Calculated properties

| Formula | Case | Functional | Remark | Result |
|---|---|---|---|---|
| gaseous MgCp(SMe) | name: (cyclopentadienyl)(methanethiolato)magnesium | G0W0@ωB97X-D3(BJ)//ωB97X-D3(BJ) | - | negative of the energy of occupied level 1 relative to vacuum, counted from the highest, degenerate levels grouped 8.4 eV |
| gaseous YH(vinyl)2 | name: hydridodivinylyttrium | G0W0@ωB97X-D3(BJ)//ωB97X-D3(BJ) | not checked against measurements | negative of the energy of occupied level 1 relative to vacuum, counted from the highest, degenerate levels grouped 9.0 eV; negative of the energy of occupied level 2 relative to vacuum, counted from the highest, degenerate levels grouped 9.3 eV; negative of the energy of occupied level 3 relative to vacuum, counted from the highest, degenerate levels grouped 9.6 eV; negative of the energy of occupied level 4 relative to vacuum, counted from the highest, degenerate levels grouped 10.5 eV; negative of the energy of occupied level 5 relative to vacuum, counted from the highest, degenerate levels grouped 13.9 eV; negative of the energy of occupied level 6 relative to vacuum, counted from the highest, degenerate levels grouped 15.8 eV |
| gaseous OH | name: hydroxyl radical | G0W0@ωB97X-D3(BJ)//ωB97X-D3(BJ) | not checked against measurements | negative of the energy of occupied level 1 relative to vacuum, counted from the highest, degenerate levels grouped 13.0 eV; negative of the energy of occupied level 2 relative to vacuum, counted from the highest, degenerate levels grouped 13.9 eV; negative of the energy of occupied level 3 relative to vacuum, counted from the highest, degenerate levels grouped 15.9 eV; negative of the energy of occupied level 4 relative to vacuum, counted from the highest, degenerate levels grouped 16.8 eV; negative of the energy of occupied level 5 relative to vacuum, counted from the highest, degenerate levels grouped 17.7 eV; negative of the energy of occupied level 6 relative to vacuum, counted from the highest, degenerate levels grouped 31.1 eV |
| gaseous WF5(NCO) | name: pentafluoro(isocyanato)tungsten | G0W0@ωB97X-D3(BJ)//ωB97X-D3(BJ) | not checked against measurements | negative of the energy of occupied level 1 relative to vacuum, counted from the highest, degenerate levels grouped 12.6 eV; negative of the energy of occupied level 2 relative to vacuum, counted from the highest, degenerate levels grouped 15.2 eV; negative of the energy of occupied level 3 relative to vacuum, counted from the highest, degenerate levels grouped 15.8 eV; negative of the energy of occupied level 4 relative to vacuum, counted from the highest, degenerate levels grouped 16.4 eV; negative of the energy of occupied level 5 relative to vacuum, counted from the highest, degenerate levels grouped 16.8 eV; negative of the energy of occupied level 6 relative to vacuum, counted from the highest, degenerate levels grouped 17.1 eV |
| gaseous AgCl(CNMe) | name: chloro(methyl isocyanide)silver | G0W0@ωB97X-D3(BJ)//ωB97X-D3(BJ) | not checked against measurements | negative of the energy of occupied level 1 relative to vacuum, counted from the highest, degenerate levels grouped 9.2 eV; negative of the energy of occupied level 2 relative to vacuum, counted from the highest, degenerate levels grouped 9.6 eV; negative of the energy of occupied level 3 relative to vacuum, counted from the highest, degenerate levels grouped 11.5 eV; negative of the energy of occupied level 4 relative to vacuum, counted from the highest, degenerate levels grouped 12.1 eV; negative of the energy of occupied level 5 relative to vacuum, counted from the highest, degenerate levels grouped 12.3 eV; negative of the energy of occupied level 6 relative to vacuum, counted from the highest, degenerate levels grouped 14.4 eV |
| gaseous Te(CF3)2 | name: bis(trifluoromethyl)tellurium | G0W0@ωB97X-D3(BJ)//ωB97X-D3(BJ) | - | negative of the energy of occupied level 1 relative to vacuum, counted from the highest, degenerate levels grouped 9.5 eV |
| gaseous PtOF | name: fluorooxoplatinum | G0W0@ωB97X-D3(BJ)//ωB97X-D3(BJ) | not checked against measurements; a ground state's spin is unsure | negative of the energy of occupied level 1 relative to vacuum, counted from the highest, degenerate levels grouped 11.1 eV; negative of the energy of occupied level 2 relative to vacuum, counted from the highest, degenerate levels grouped 11.6 eV; negative of the energy of occupied level 3 relative to vacuum, counted from the highest, degenerate levels grouped 11.7 eV; negative of the energy of occupied level 4 relative to vacuum, counted from the highest, degenerate levels grouped 12.7 eV; negative of the energy of occupied level 5 relative to vacuum, counted from the highest, degenerate levels grouped 13.1 eV; negative of the energy of occupied level 6 relative to vacuum, counted from the highest, degenerate levels grouped 13.4 eV |
| gaseous SnCl2(OH)2 | name: dichlorodihydroxotin | G0W0@ωB97X-D3(BJ)//ωB97X-D3(BJ) | - | negative of the energy of occupied level 1 relative to vacuum, counted from the highest, degenerate levels grouped 12.4 eV |
| gaseous TaCl3(OiPr)2 | name: trichlorodiisopropoxotantalum | G0W0@ωB97X-D3(BJ)//ωB97X-D3(BJ) | not checked against measurements | negative of the energy of occupied level 1 relative to vacuum, counted from the highest, degenerate levels grouped 10.5 eV; negative of the energy of occupied level 2 relative to vacuum, counted from the highest, degenerate levels grouped 10.9 eV; negative of the energy of occupied level 3 relative to vacuum, counted from the highest, degenerate levels grouped 11.0 eV; negative of the energy of occupied level 4 relative to vacuum, counted from the highest, degenerate levels grouped 11.1 eV; negative of the energy of occupied level 5 relative to vacuum, counted from the highest, degenerate levels grouped 11.3 eV; negative of the energy of occupied level 6 relative to vacuum, counted from the highest, degenerate levels grouped 11.8 eV |
| gaseous Ti(C5Me5) | name: (pentamethylcyclopentadienyl)titanium | G0W0@ωB97X-D3(BJ)//ωB97X-D3(BJ) | not checked against measurements; a ground state's spin is unsure | negative of the energy of occupied level 1 relative to vacuum, counted from the highest, degenerate levels grouped 5.5 eV; negative of the energy of occupied level 2 relative to vacuum, counted from the highest, degenerate levels grouped 6.6 eV; negative of the energy of occupied level 3 relative to vacuum, counted from the highest, degenerate levels grouped 7.1 eV; negative of the energy of occupied level 4 relative to vacuum, counted from the highest, degenerate levels grouped 8.2 eV; negative of the energy of occupied level 5 relative to vacuum, counted from the highest, degenerate levels grouped 11.8 eV; negative of the energy of occupied level 6 relative to vacuum, counted from the highest, degenerate levels grouped 11.8 eV |
| gaseous PtI3 | name: platinum triiodide | G0W0@ωB97X-D3(BJ)//ωB97X-D3(BJ) | not checked against measurements | negative of the energy of occupied level 1 relative to vacuum, counted from the highest, degenerate levels grouped 8.9 eV; negative of the energy of occupied level 2 relative to vacuum, counted from the highest, degenerate levels grouped 9.0 eV; negative of the energy of occupied level 3 relative to vacuum, counted from the highest, degenerate levels grouped 9.2 eV; negative of the energy of occupied level 4 relative to vacuum, counted from the highest, degenerate levels grouped 9.2 eV; negative of the energy of occupied level 5 relative to vacuum, counted from the highest, degenerate levels grouped 9.7 eV; negative of the energy of occupied level 6 relative to vacuum, counted from the highest, degenerate levels grouped 10.0 eV |
| gaseous CrCp | name: (cyclopentadienyl)chromium | G0W0@ωB97X-D3(BJ)//ωB97X-D3(BJ) | not checked against measurements | negative of the energy of occupied level 1 relative to vacuum, counted from the highest, degenerate levels grouped 6.4 eV; negative of the energy of occupied level 2 relative to vacuum, counted from the highest, degenerate levels grouped 7.4 eV; negative of the energy of occupied level 3 relative to vacuum, counted from the highest, degenerate levels grouped 7.6 eV; negative of the energy of occupied level 4 relative to vacuum, counted from the highest, degenerate levels grouped 8.2 eV; negative of the energy of occupied level 5 relative to vacuum, counted from the highest, degenerate levels grouped 9.0 eV; negative of the energy of occupied level 6 relative to vacuum, counted from the highest, degenerate levels grouped 12.5 eV |
| gaseous CFClBr2 | name: dibromochlorofluoromethane | G0W0@ωB97X-D3(BJ)//ωB97X-D3(BJ) | - | negative of the energy of occupied level 1 relative to vacuum, counted from the highest, degenerate levels grouped 10.8 eV; negative of the energy of occupied level 2 relative to vacuum, counted from the highest, degenerate levels grouped 11.2 eV; negative of the energy of occupied level 3 relative to vacuum, counted from the highest, degenerate levels grouped 11.5 eV; negative of the energy of occupied level 4 relative to vacuum, counted from the highest, degenerate levels grouped 12.0 eV; negative of the energy of occupied level 5 relative to vacuum, counted from the highest, degenerate levels grouped 12.3 eV; negative of the energy of occupied level 6 relative to vacuum, counted from the highest, degenerate levels grouped 13.0 eV |
| gaseous B2(OH)4 | name: tetrahydroxydiboron | G0W0@ωB97X-D3(BJ)//ωB97X-D3(BJ) | - | negative of the energy of occupied level 1 relative to vacuum, counted from the highest, degenerate levels grouped 11.2 eV; negative of the energy of occupied level 2 relative to vacuum, counted from the highest, degenerate levels grouped 12.3 eV; negative of the energy of occupied level 3 relative to vacuum, counted from the highest, degenerate levels grouped 13.8 eV; negative of the energy of occupied level 4 relative to vacuum, counted from the highest, degenerate levels grouped 13.9 eV; negative of the energy of occupied level 5 relative to vacuum, counted from the highest, degenerate levels grouped 14.4 eV; negative of the energy of occupied level 6 relative to vacuum, counted from the highest, degenerate levels grouped 14.6 eV |
| gaseous ZnClI | name: chloroiodozinc | G0W0@ωB97X-D3(BJ)//ωB97X-D3(BJ) | - | negative of the energy of occupied level 1 relative to vacuum, counted from the highest, degenerate levels grouped 10.3 eV |
| gaseous Hf(OtBu)3 | name: tris(tert-butoxo)hafnium | G0W0@ωB97X-D3(BJ)//ωB97X-D3(BJ) | not checked against measurements | negative of the energy of occupied level 1 relative to vacuum, counted from the highest, degenerate levels grouped 6.0 eV; negative of the energy of occupied level 2 relative to vacuum, counted from the highest, degenerate levels grouped 9.7 eV; negative of the energy of occupied level 3 relative to vacuum, counted from the highest, degenerate levels grouped 9.9 eV; negative of the energy of occupied level 4 relative to vacuum, counted from the highest, degenerate levels grouped 10.3 eV; negative of the energy of occupied level 5 relative to vacuum, counted from the highest, degenerate levels grouped 12.4 eV; negative of the energy of occupied level 6 relative to vacuum, counted from the highest, degenerate levels grouped 13.1 eV |
| gaseous SnH3(OMe) | name: trihydrido(methoxo)tin | G0W0@ωB97X-D3(BJ)//ωB97X-D3(BJ) | - | negative of the energy of occupied level 1 relative to vacuum, counted from the highest, degenerate levels grouped 10.2 eV |
| gaseous AlMe(NHMe) | name: methyl(methylamido)aluminium | G0W0@ωB97X-D3(BJ)//ωB97X-D3(BJ) | not checked against measurements | negative of the energy of occupied level 1 relative to vacuum, counted from the highest, degenerate levels grouped 7.5 eV; negative of the energy of occupied level 2 relative to vacuum, counted from the highest, degenerate levels grouped 9.1 eV; negative of the energy of occupied level 3 relative to vacuum, counted from the highest, degenerate levels grouped 10.7 eV; negative of the energy of occupied level 4 relative to vacuum, counted from the highest, degenerate levels grouped 11.2 eV; negative of the energy of occupied level 5 relative to vacuum, counted from the highest, degenerate levels grouped 13.0 eV; negative of the energy of occupied level 6 relative to vacuum, counted from the highest, degenerate levels grouped 13.9 eV |
| gaseous Co(CO)3(NO) | name: tricarbonyl(nitrosyl)cobalt | G0W0@ωB97X-D3(BJ)//ωB97X-D3(BJ) | not checked against measurements; spin-contaminated | negative of the energy of occupied level 1 relative to vacuum, counted from the highest, degenerate levels grouped 8.4 eV; negative of the energy of occupied level 2 relative to vacuum, counted from the highest, degenerate levels grouped 8.6 eV; negative of the energy of occupied level 3 relative to vacuum, counted from the highest, degenerate levels grouped 9.1 eV; negative of the energy of occupied level 4 relative to vacuum, counted from the highest, degenerate levels grouped 9.3 eV; negative of the energy of occupied level 5 relative to vacuum, counted from the highest, degenerate levels grouped 10.2 eV; negative of the energy of occupied level 6 relative to vacuum, counted from the highest, degenerate levels grouped 15.1 eV |
| gaseous Zr(NMe2)2 | name: bis(dimethylamido)zirconium | G0W0@ωB97X-D3(BJ)//ωB97X-D3(BJ) | not checked against measurements; a ground state's spin is unsure; spin-contaminated | negative of the energy of occupied level 1 relative to vacuum, counted from the highest, degenerate levels grouped 5.6 eV; negative of the energy of occupied level 2 relative to vacuum, counted from the highest, degenerate levels grouped 8.3 eV; negative of the energy of occupied level 3 relative to vacuum, counted from the highest, degenerate levels grouped 8.7 eV; negative of the energy of occupied level 4 relative to vacuum, counted from the highest, degenerate levels grouped 11.1 eV; negative of the energy of occupied level 5 relative to vacuum, counted from the highest, degenerate levels grouped 13.2 eV; negative of the energy of occupied level 6 relative to vacuum, counted from the highest, degenerate levels grouped 13.9 eV |
| gaseous GeH | name: germylidyne radical | G0W0@ωB97X-D3(BJ)//ωB97X-D3(BJ) | not checked against measurements | negative of the energy of occupied level 1 relative to vacuum, counted from the highest, degenerate levels grouped 7.7 eV; negative of the energy of occupied level 2 relative to vacuum, counted from the highest, degenerate levels grouped 10.1 eV; negative of the energy of occupied level 3 relative to vacuum, counted from the highest, degenerate levels grouped 10.5 eV; negative of the energy of occupied level 4 relative to vacuum, counted from the highest, degenerate levels grouped 16.1 eV; negative of the energy of occupied level 5 relative to vacuum, counted from the highest, degenerate levels grouped 16.8 eV |
| gaseous Nb(NtBu)Br2 | name: dibromo(tert-butylimido)niobium | G0W0@ωB97X-D3(BJ)//ωB97X-D3(BJ) | not checked against measurements | negative of the energy of occupied level 1 relative to vacuum, counted from the highest, degenerate levels grouped 8.2 eV; negative of the energy of occupied level 2 relative to vacuum, counted from the highest, degenerate levels grouped 9.7 eV; negative of the energy of occupied level 3 relative to vacuum, counted from the highest, degenerate levels grouped 10.3 eV; negative of the energy of occupied level 4 relative to vacuum, counted from the highest, degenerate levels grouped 10.4 eV; negative of the energy of occupied level 5 relative to vacuum, counted from the highest, degenerate levels grouped 10.9 eV; negative of the energy of occupied level 6 relative to vacuum, counted from the highest, degenerate levels grouped 10.9 eV |
| gaseous AsH2(NiPr2) | name: (diisopropylamino)arsine | G0W0@ωB97X-D3(BJ)//ωB97X-D3(BJ) | - | negative of the energy of occupied level 1 relative to vacuum, counted from the highest, degenerate levels grouped 8.2 eV; negative of the energy of occupied level 2 relative to vacuum, counted from the highest, degenerate levels grouped 9.5 eV; negative of the energy of occupied level 3 relative to vacuum, counted from the highest, degenerate levels grouped 11.6 eV; negative of the energy of occupied level 4 relative to vacuum, counted from the highest, degenerate levels grouped 12.0 eV; negative of the energy of occupied level 5 relative to vacuum, counted from the highest, degenerate levels grouped 12.4 eV; negative of the energy of occupied level 6 relative to vacuum, counted from the highest, degenerate levels grouped 12.8 eV |
| gaseous Mo(CO)4(PMe3) | name: tetracarbonyl(trimethylphosphine)molybdenum | G0W0@ωB97X-D3(BJ)//ωB97X-D3(BJ) | not checked against measurements | negative of the energy of occupied level 1 relative to vacuum, counted from the highest, degenerate levels grouped 7.4 eV; negative of the energy of occupied level 2 relative to vacuum, counted from the highest, degenerate levels grouped 7.6 eV; negative of the energy of occupied level 3 relative to vacuum, counted from the highest, degenerate levels grouped 10.0 eV; negative of the energy of occupied level 4 relative to vacuum, counted from the highest, degenerate levels grouped 12.4 eV; negative of the energy of occupied level 5 relative to vacuum, counted from the highest, degenerate levels grouped 13.1 eV; negative of the energy of occupied level 6 relative to vacuum, counted from the highest, degenerate levels grouped 13.7 eV |
| gaseous FeF2(CO)2 | name: dicarbonyldifluoroiron | G0W0@ωB97X-D3(BJ)//ωB97X-D3(BJ) | not checked against measurements | negative of the energy of occupied level 1 relative to vacuum, counted from the highest, degenerate levels grouped 8.9 eV; negative of the energy of occupied level 2 relative to vacuum, counted from the highest, degenerate levels grouped 10.6 eV; negative of the energy of occupied level 3 relative to vacuum, counted from the highest, degenerate levels grouped 11.5 eV; negative of the energy of occupied level 4 relative to vacuum, counted from the highest, degenerate levels grouped 11.8 eV; negative of the energy of occupied level 5 relative to vacuum, counted from the highest, degenerate levels grouped 11.9 eV; negative of the energy of occupied level 6 relative to vacuum, counted from the highest, degenerate levels grouped 13.0 eV |
| gaseous AsHEt | name: ethylhydridoarsenic | G0W0@ωB97X-D3(BJ)//ωB97X-D3(BJ) | not checked against measurements | negative of the energy of occupied level 1 relative to vacuum, counted from the highest, degenerate levels grouped 8.6 eV; negative of the energy of occupied level 2 relative to vacuum, counted from the highest, degenerate levels grouped 9.9 eV; negative of the energy of occupied level 3 relative to vacuum, counted from the highest, degenerate levels grouped 10.2 eV; negative of the energy of occupied level 4 relative to vacuum, counted from the highest, degenerate levels grouped 11.6 eV; negative of the energy of occupied level 5 relative to vacuum, counted from the highest, degenerate levels grouped 13.0 eV; negative of the energy of occupied level 6 relative to vacuum, counted from the highest, degenerate levels grouped 13.4 eV |
| gaseous Ta(OH) | name: hydroxotantalum | G0W0@ωB97X-D3(BJ)//ωB97X-D3(BJ) | not checked against measurements | negative of the energy of occupied level 1 relative to vacuum, counted from the highest, degenerate levels grouped 6.6 eV; negative of the energy of occupied level 2 relative to vacuum, counted from the highest, degenerate levels grouped 6.9 eV; negative of the energy of occupied level 3 relative to vacuum, counted from the highest, degenerate levels grouped 7.9 eV; negative of the energy of occupied level 4 relative to vacuum, counted from the highest, degenerate levels grouped 13.4 eV; negative of the energy of occupied level 5 relative to vacuum, counted from the highest, degenerate levels grouped 18.4 eV; negative of the energy of occupied level 6 relative to vacuum, counted from the highest, degenerate levels grouped 31.3 eV |
| gaseous HfCl4(thf) | name: tetrachloro(tetrahydrofuran)hafnium | G0W0@ωB97X-D3(BJ)//ωB97X-D3(BJ) | not checked against measurements | negative of the energy of occupied level 1 relative to vacuum, counted from the highest, degenerate levels grouped 11.0 eV; negative of the energy of occupied level 2 relative to vacuum, counted from the highest, degenerate levels grouped 11.4 eV; negative of the energy of occupied level 3 relative to vacuum, counted from the highest, degenerate levels grouped 11.6 eV; negative of the energy of occupied level 4 relative to vacuum, counted from the highest, degenerate levels grouped 11.7 eV; negative of the energy of occupied level 5 relative to vacuum, counted from the highest, degenerate levels grouped 12.0 eV; negative of the energy of occupied level 6 relative to vacuum, counted from the highest, degenerate levels grouped 12.4 eV |
| gaseous P(SiH3)3 | name: tris(silyl)phosphine | G0W0@ωB97X-D3(BJ)//ωB97X-D3(BJ) | - | negative of the energy of occupied level 1 relative to vacuum, counted from the highest, degenerate levels grouped 9.7 eV; negative of the energy of occupied level 2 relative to vacuum, counted from the highest, degenerate levels grouped 10.8 eV; negative of the energy of occupied level 3 relative to vacuum, counted from the highest, degenerate levels grouped 12.5 eV; negative of the energy of occupied level 4 relative to vacuum, counted from the highest, degenerate levels grouped 13.2 eV; negative of the energy of occupied level 5 relative to vacuum, counted from the highest, degenerate levels grouped 13.5 eV; negative of the energy of occupied level 6 relative to vacuum, counted from the highest, degenerate levels grouped 16.5 eV |
| gaseous SnH2I2 | name: dihydridodiiodotin | G0W0@ωB97X-D3(BJ)//ωB97X-D3(BJ) | - | negative of the energy of occupied level 1 relative to vacuum, counted from the highest, degenerate levels grouped 9.8 eV |
| gaseous P(iPr)Cl2 | name: dichloro(isopropyl)phosphine | G0W0@ωB97X-D3(BJ)//ωB97X-D3(BJ) | - | negative of the energy of occupied level 1 relative to vacuum, counted from the highest, degenerate levels grouped 9.6 eV; negative of the energy of occupied level 2 relative to vacuum, counted from the highest, degenerate levels grouped 11.6 eV; negative of the energy of occupied level 3 relative to vacuum, counted from the highest, degenerate levels grouped 11.9 eV; negative of the energy of occupied level 4 relative to vacuum, counted from the highest, degenerate levels grouped 12.8 eV; negative of the energy of occupied level 5 relative to vacuum, counted from the highest, degenerate levels grouped 12.8 eV; negative of the energy of occupied level 6 relative to vacuum, counted from the highest, degenerate levels grouped 13.4 eV |
| gaseous GaCl2(NiPr2) | name: dichloro(diisopropylamido)gallium | G0W0@ωB97X-D3(BJ)//ωB97X-D3(BJ) | - | negative of the energy of occupied level 1 relative to vacuum, counted from the highest, degenerate levels grouped 8.8 eV |